Computed values

O vacancy with added 2 F near the interface of SiO2 on Si(001) (model 3), 0.3 Å from interface 1 on the Si side
functional: r²SCAN
remark: one site in one model; includes a wider rearrangement of the stack; not checked against measurements
binding energy (positive if bound) relative to 2 separate atoms of interstitial F 8.1 Å into the Si (Fermi level at the VBM of Si): 3.50 eV
binding energy (positive if bound) relative to 2 separate atoms of interstitial F 8.1 Å into the Si (Fermi level at mid-gap of Si): 4.26 eV
binding energy (positive if bound) relative to 2 separate atoms of interstitial F 8.1 Å into the Si (Fermi level at the CBM of Si): 4.62 eV